DFT results

Calculations on trigonal CoNiAsP in P-3m1 (2 + 2 superlattice) with PBEsol (remark: doubtful: it includes the strain energy of another functional's geometry) yield an enthalpy of formation of -0.4 eV atom⁻¹. Calculations on a 2D sheet of VS2 (two layers, parallel, S over V) with PBE+D3(BJ) yield a work function Φ of 5.5 eV. With r2SCAN+rVV10, we obtain for a 2D sheet of MoTe2 a lattice constant a of 3.543 Å, a mean nearest-neighbor separation of 2.723 Å and a vertical height h between the lowest and highest atoms of 3.594 Å. Calculations on orthorhombic TaNbCN in Pmm2 (1 + 1 superlattice) with LAK (remark: doubtful: it includes the strain energy of another functional's geometry) yield an enthalpy of formation of -0.8 eV atom⁻¹. Calculations on orthorhombic ZnGeAsP in I212121 (1 + 1 superlattice) with PBEsol yield a calculated density of 4.833 g/cm³, a mean nearest-neighbor separation of 2.370 Å, a lattice constant a of 5.508 Å, a lattice constant b of 5.554 Å, a c of 10.96 Å and an average distance between P and its 4 nearest neighbours of 2.351 Å. With r2SCAN, we obtain for a 2D sheet of TiSe2 (two layers, parallel, Se over Se) a work function Φ of 5.4 eV. With revPBE+D3(BJ), we obtain for a 2D sheet of Bi2SeTe2 (two layers, parallel, Te over Te) (remark: doubtful) an EA of 4.8 eV. Calculations on a 2D sheet of WO2 with rev-vdW-DF2 yield a lattice constant a of 2.830 Å, a mean nearest-neighbor separation of 2.051 Å and a vertical height h between the lowest and highest atoms of 2.478 Å. Calculations on Co2PdPtNi2 in P3m1 (2 + 2 superlattice) with PBEsol yield a near-Fermi-level density of states (DOS, window half-width ≈ 0.4 eV) of 1.195 states/eV per atom, a spin polarization near E_F of -64.46 % and a largest on-site spin moment of 1.816 μ_B. With PBEsol, we obtain for orthorhombic Fe2PtPd in Pmmm a lattice constant a of 2.677 Å, a lattice constant b of 3.707 Å, a c of 5.365 Å, a calculated density of 12.88 g/cm³, a mean nearest-neighbor separation of 2.648 Å and an average distance between Pt and its 12 nearest neighbours of 2.657 Å. Calculations on a sheet of ZrS2 (two layers, parallel, S over S) with HSEsol yield a calculated minimum direct band gap of 2.511 eV. Calculations on HfScN2 in P4/nmm (2 + 2 superlattice) with PBE yield a near-Fermi-level density of states (DOS, window half-width ≈ 0.4 eV) of 0.226 states/eV per atom, a Voigt–Reuss–Hill shear modulus of 167.5 GPa, a Hill-averaged Young's modulus of 404.6 GPa, an isotropic Poisson ratio (VRH) of 0.208, a polycrystalline longitudinal sound velocity of 7.102 km s⁻¹ and a transverse elastic wave velocity in the polycrystal of 4.313 km s⁻¹. Calculations on orthorhombic HfTiZr2N4 in Pmm2 (2 + 2 superlattice) with optB88-vdW yield a near-Fermi-level density of states (DOS, window half-width ≈ 0.4 eV) of 0.289 states/eV per atom. With GFN1-xTB (tight binding), we obtain for monoclinic In2AlGaP4 in Pm (1 + 1 superlattice) an average volume per atom of 24 A^3/atom. With PBE, we obtain for trigonal AlBN2 in P3m1 a calculated band gap of 4.2 eV. Calculations on monoclinic Si6GeCSn4 in Pm (1 + 1 superlattice) with WC (remark: doubtful: it includes the strain energy of another functional's geometry) yield an enthalpy of formation of 0.3 eV atom⁻¹. With PBE, we obtain for hexagonal LaGe2 in P6/mmm a near-Fermi-level density of states (DOS, window half-width ≈ 0.4 eV) of 0.613 states/eV per atom. Calculations on monoclinic Pd4SiGe3 in Pm with PET-OMat-S (machine-learned potential) yield an elastic Debye temperature θ_D of 298.5 K. Calculations on monoclinic Cd2TeSe in C2/m with LAK (remark: doubtful) yield a near-Fermi-level density of states (DOS, window half-width ≈ 0.4 eV) of 0.104 states/eV per atom. With r2SCAN+D3(BJ), we obtain for a sheet of Bi2Te3 (two layers, parallel, Te over Bi) an EA of 4.2 eV. Calculations on monoclinic Al3Ga3P2As2Sb2 in Pc (2 + 2 superlattice) with PBE yield an orientationally averaged effective hole mass (harmonic average) of 0.178 m_0. With PBEsol, we obtain for CdHgZn2Se2Te2 in Pmm2 (1 + 1 superlattice) an average distance between Hg and its 4 nearest neighbours of 2.726 Å. With LDA, we obtain for a 2D sheet of BiSbSeTe2 (two layers, parallel, Te over Sb) a calculated minimum direct band gap of 0.620 eV. With PBEsol, we obtain for monoclinic In2Al2As3Sb in C2 an average volume per atom of 27 A^3/atom. Calculations on tetragonal ZrTiN2 in P4/mmm (1 + 1 superlattice) with MACE-MPA-0 (machine-learned potential) yield an average volume per atom of 11 A^3/atom. With HSE06@PBE, we obtain for AlGaN2 in Pmm2 (3 + 3 superlattice) a calculated band gap of 3.7 eV. Calculations on a 2D sheet of WSSe (two layers, turned 180°, S over a hollow) with HSE06@PBE (remark: doubtful) yield an EA of 2.9 eV. With PBEsol, we obtain for cubic MgNb3 in Pm-3n an enthalpy of formation of 0.3 eV atom⁻¹. With r2SCAN+rVV10, we obtain for a sheet of Ge2Sb2S5 (two layers, parallel, S over Sb) a calculated minimum direct band gap of 0.659 eV. With optB86b-vdW, we obtain for monoclinic Sc2TaVAl2As2 in Pm (2 + 2 superlattice) a near-Fermi-level density of states (DOS, window half-width ≈ 0.4 eV) of 0.479 states/eV per atom. Calculations on 4H-Ag with SCAN yield a near-Fermi-level density of states (DOS, window half-width ≈ 0.4 eV) of 0.266 states/eV per atom. Calculations on orthorhombic Zr2HfTaGe4 in Pmmm (1 + 1 superlattice) with PBE yield a calculated density of 9.274 g/cm³, a mean nearest-neighbor separation of 2.727 Å, a lattice constant a of 3.897 Å, a lattice constant b of 4.980 Å, a c of 7.679 Å and an average distance between Ta and its 4 nearest neighbours of 2.708 Å.